When the reaction CH3CH2I* → CH2CH2I* + H* on Ru(0001) precovered with 1.3 dmbd per nm² (1.59 nm² cell, dmbd: 2,3-dimethylbutadiene) is calculated with RPBE//rev-vdW-DF2 (remark: any barrier to entering the layer is left out; a reactant or product has no intact minimum; further bonds break past the saddle), the Ea,app (from the gas-phase reactant) is -0.06 eV.